4H-SiC (P63mc), Mg on Si's site next to vanadium (V, which isn't a vacancy) on Si's site, 4H polytype, charge -1, Cs symmetry by RPBE at r2SCAN's lattice (remark: the structure may be metastable in r2SCAN) -> mean Mg–C distance (defect Mg to 4 C neighbours) 2.090 Å